With r2SCAN, we obtain for Ni (Fm-3m) (sheared along [001] on (110), cell otherwise free to relax) (remark: not checked against measurements; in PBEsol an instability sets in before the peak) an engineering shear strain at the peak stress of 31.5 %.

With RPBE, we obtain for NbAl3 (I4/mmm) (D0₂₂, (010)[100] shear, other stress components relaxed) (remark: not checked against measurements) an engineering shear strain at the peak stress of 25.8 %.

Calculations on CdS (P63mc) (hexagonal wurtzite, shear plane (10-10), shear direction [-12-10], cell otherwise free to deform) with PBEsol (remark: not checked against measurements) yield an engineering shear strain at the peak stress of 24.5 %.

Calculations on Ta (Im-3m) (sheared along [-1-11] on (123), cell otherwise free to relax) with r2SCAN (remark: not checked against measurements; in r2SCAN an instability sets in before the peak) yield an engineering shear strain at the peak stress of 19.8 %.

Calculations on RuSi (Pm-3m) (sheared along [001] on (110), cell otherwise free to relax) with PBEsol (remark: not checked against measurements; in r2SCAN an instability sets in before the peak) yield an engineering shear strain at the peak stress of 28 %.

Calculations on HfN (Fm-3m) (sheared along [11-2] on (111), cell otherwise free to relax) with RPBE (remark: not checked against measurements; in r2SCAN an instability sets in before the peak) yield an engineering shear strain at the peak stress of 38.5 %.

Calculations on VSi2 (P6222) (C40 crystal, shear plane (11-21), shear direction [-12-1-3], cell otherwise free to relax) with RPBE (remark: not checked against measurements) yield an engineering shear strain at the peak stress of 21 %.